Simulation summary

wurtzite indium(III) nitride [P63mc], O_i, charge +1, 1 unpaired electron by HSE06 hybrid DFT (remark: from a small supercell, whose images affect the defect strongly; rough, as an atom is too loosely held to be harmonic) => on-site force constant of O (softest direction) 1.9 eV/Å², on-site force constant of O (intermediate direction) 11.4 eV/Å², on-site force constant of O (stiffest direction) 41.0 eV/Å²